DFT results

When a (11-20)-oriented surface of Co1 Fe2 Ni1 [No. 160] (film 6.2 angstroms in thickness) is calculated with r2SCAN+rVV10 (remark: doubtful: it includes the strain energy of another functional's geometry), the surface formation energy is 2.6 J/m².
When a cobalt-on-platinum substitution (site 3 of 4) in Al1 Pt9 Sn2 [No. 123] (1/36 substitution) is calculated with r²SCAN, the ΔE_sub is 0.5 eV.
When Ge1 Te2 Y3 [No. 12] is calculated with PET-OMat-S (machine-learned potential), the bulk elastic modulus is 59 GPa.
We ran PBEsol on neutral interstitial iron in Fe1 Gd1 Si1 [No. 129] (24-atom host supercell, chemical potentials taken from the elemental phases) and found that its E_form is 1.7 eV.
We ran HISS on a (110)-cut slab of La4 Sc1 (~8 Å thick ({100} of the parent cubic lattice)) and found that its computed VBM–CBM gap is 0.0 eV.
We ran r2SCANh on a nitrogen-on-oxygen substitution (2-fold site) in As2 Ca1 Ga2 O7 [No. 155] (1/21 substitution) and found that its computed widest gap in the density of states around EF is 2.353 eV, its computed energy of the lowest unoccupied state relative to the highest occupied state is 2.353 eV, its net magnetic moment of the simulation cell (spin only) is 1 Bohr magnetons and its maximum atom-resolved spin moment is 0.694 Bohr magnetons.
We ran HSE06 on a (11-20)-oriented surface of F6 In1 Mn1 V1 [No. 149] (film 5.5 angstroms in thickness) and found that its net spin moment is 0.8 Bohr magnetons per atom.
We ran SG4 on the (101) surface of LaAgF4 [P4/mmm] (13.2 Å film) and found that its E_vac − E_VBM is 6.1 eV.